First-principles data

We ran r2SCAN on the 121Sb Mössbauer spectrum of PrCuSb<sub>2</sub> in P4/nmm and found that its average isomer shift relative to InSb is 0.16 mm/s.